First-principles data

The hydrogen–boron complex (H<sub>i</sub>–B<sub>Si</sub>) in α-quartz silicon dioxide [P3<sub>2</sub>21, #154] (charge +1, spin 1/2, about C1 symmetry, nucleus: O with 1 B at 1.41 Å and 1 Si at 1.65 Å, 2.24 Å from the atom with the most spin) was studied in hybrid DFT (HSE06) (remark: HSE06, which gave the structure, may spread the hole too far), where its spin-up minus spin-down p occupation in the atom's PAW sphere equals 0.268 electrons.